Computed values

- amorphous In-Ga-Zn oxide (In:Ga:Zn = 1:3:6), nearest metal to an H on metal at an O vacancy holding two H (charge +2): HSE06 ΔSCF on r2SCAN geometries (remark: not checked against measurements; a learned potential made the glass; some sites aren't minima in HSE06; some sites include a lasting rearrangement of the glass) intersite spread in the chemical shift of the Ga 2p photoelectron binding energy (1σ, restricted to the 6 sites where that atom is Ga) 0.23 eV
- amorphous In-Ga-Zn oxide (In:Ga:Zn = 2:1:2), nearest metal to an H on metal at an O vacancy holding one H (charge +1): LAK ΔSCF on r2SCAN geometries (remark: not checked against measurements; a learned potential made the glass; some sites include a lasting rearrangement of the glass) intersite spread in the chemical shift of the Ga 2p photoelectron binding energy (1σ, restricted to the 9 sites where that atom is Ga) 0.12 eV, intersite spread in the chemical shift of the In 3d photoelectron binding energy (1σ, restricted to the 4 sites where that atom is In) 0.20 eV, intersite spread in the chemical shift of the Zn 2p photoelectron binding energy (1σ, restricted to the 8 sites where that atom is Zn) 0.26 eV